Simulation summary

formula, symmetry, system, method, result
A15 CoV3, -, "As replacing vanadium (As_V), 1/24 substitution", r2SCAN+rVV10+SOC, density of states N(E) averaged over approximately EF ± 0.4 eV 0.922 states/eV per atom
Ga2InTi5, "I4/mcm, #140", "neutral antisite In on the Ti sublattice (InTi) (14-fold site), 32-atom supercell", HSE06, density of states N(E) averaged over approximately EF ± 0.4 eV 0.760 states/eV per atom
Zr2Cu2P3, P-1, -, r2SCAN, density of states N(E) averaged over approximately EF ± 0.4 eV 0.343 states/eV per atom
Nb4Ta2As3P3, "P1, #1", "Zr replacing Nb (ZrNb) (site 3 of 4), 1/16 substitution", HSE06, density of states N(E) averaged over approximately EF ± 0.4 eV 0.189 states/eV per atom
Co7Rh2NbTa2, "P4mm, #99", -, TM, density of states N(E) averaged over approximately EF ± 0.4 eV 0.852 states/eV per atom
Nb2Mo3Si10, Fmmm, -, optB88-vdW, density of states N(E) averaged over approximately EF ± 0.4 eV 0.246 states/eV per atom
Zr3SiC, "Cmcm, #63", -, PBEsol, density of states N(E) averaged over approximately EF ± 0.4 eV 0.653 states/eV per atom; VRH shear modulus G 94.42 GPa; E_VRH 236.4 GPa; Hill-averaged Poisson ratio 0.252
indium(III) antimonide-IV, "Cmcm, #63", "Si replacing In (SiIn) (site 1 of 2), 1/12 substitution", HSE06, density of states N(E) averaged over approximately EF ± 0.4 eV 0.357 states/eV per atom
Y2ZnAl3, Fmmm, -, HSE06, density of states N(E) averaged over approximately EF ± 0.4 eV 0.407 states/eV per atom
Zr3Ti5Au2Ag2, Imm2, -, PBEsol, density of states N(E) averaged over approximately EF ± 0.4 eV 0.802 states/eV per atom; ΔH_mix relative to Zr4AuAg (P4/mmm) and Ti4AuAg (P4/mmm) 29.31 meV/atom
Al4GaAg3Sr2, "P-4m2, #115", "neutral Ag vacancy (VAg) (4-fold site), 30-atom supercell", HSE06, density of states N(E) averaged over approximately EF ± 0.4 eV 0.385 states/eV per atom
AlNiRuTi, "F-43m, #216", "neutral antisite Al on the Ni sublattice (AlNi), 32-atom supercell", PBEsol, density of states N(E) averaged over approximately EF ± 0.4 eV 0.678 states/eV per atom
Y3Au2Al3, P31m, "Cd substituting for Au, 1 in 6", PBEsol, density of states N(E) averaged over approximately EF ± 0.4 eV 0.632 states/eV per atom
AlGaNAs, "P2221, #17", "Sb replacing As (SbAs), 1/8 substitution", PBEsol, density of states N(E) averaged over approximately EF ± 0.4 eV 0.178 states/eV per atom
Al2Au4ScMg, "R-3m, #166", -, r2SCAN, density of states N(E) averaged over approximately EF ± 0.4 eV 0.357 states/eV per atom
AlPtIr2Mo12, "Pmm2, #25", "neutral Mo vacancy (VMo) (next to 2 Ir, 10 Mo and 2 Pt), 32-atom supercell", r2SCAN, density of states N(E) averaged over approximately EF ± 0.4 eV 0.821 states/eV per atom